{"compound": "monoclinic GaO₃Sc", "space_group": "C2/m, No. 12", "method": "PBEsol", "εs": 13.4}
{"compound": "KTlO", "space_group": "C2/m", "method": "PBEsol", "εs": 10.3}
{"compound": "tetragonal ordered Sn₀.₅Si₀.₅O₂", "space_group": "I4₁md, No. 109", "method": "PBEsol", "εs": 47.0}
{"compound": "ScAlO3", "space_group": "R3c", "method": "PBE", "εs": 16.2}